PbCN2 (Pnma): calculated and measured properties

Density
- calculated, r²SCAN: 6.37 g/cm³
- calculated, r²SCAN+rVV10: 6.61 g/cm³
- expt.: 6.8 g/cm³
- expt.: 6.6 g/cm³ (293 K)